Simulation summary

crystal  symmetry  system  functional  remark  electron effective mass m* [mₑ]  observed
orthorhombic NbScO4  Pmn21, No. 31  at the lattice parameters of YNbO4  PBEsol  doubtful  4.41  -
orthorhombic In2Sc2YN5  Imm2, No. 44  -  LDA  -  0.26  -
tetragonal WZrO5  I4mm, No. 107  -  PBEsol  -  0.43  -
GeSi5N8  Pm  -2% biaxial strain in the (010) plane  MS2  -  0.49  -
orthorhombic Sn2PbBaO6  Amm2, No. 38  -  PBE  -  0.21  -
monoclinic PbSiI6  C2, No. 5  -  revPBE+D3(BJ)  -  0.90  -
cuprite (Cu2O)  -  -  PBEsol  -  0.96  electron mass 0.99 m_e (cuprite, polaron mass, uncorrected)
tetragonal Cd2TeSe  P-4m2, No. 115  -1.2% isotropic strain within the (110) plane  PBEsol  -  0.04  -
rhombohedral SnSi5C6  R3, No. 146  +1.6% isotropic strain within the (0001) plane  PBEsol  doubtful  0.34  -
orthorhombic VTa3O10  Amm2, No. 38  -  PBE+U  doubtful  1.33  -
tetragonal Zr3HfO8  I-42m, No. 121  +1.5% strain along [001], no Poisson relaxation  PBE  -  0.87  -
zinc-blende InP  -  -  r2SCAN  -  0.07  electron mass 0.08 m_e (cubic)
Li2TaNbO6  R-3  -  mBJ  -  0.80  -
double perovskite BiCuCs2Cl6  Fm-3m, No. 225  at 8 GPa  PBE+D3  -  0.38  -
h-BN  P63/mmc, No. 194  -2% isotropic strain within the (0001) plane  non-SCC DFTB+LJ (tight binding)  -  0.53  -
elpasolite BiAgCs2Br6  -  -  SCAN  -  0.29  -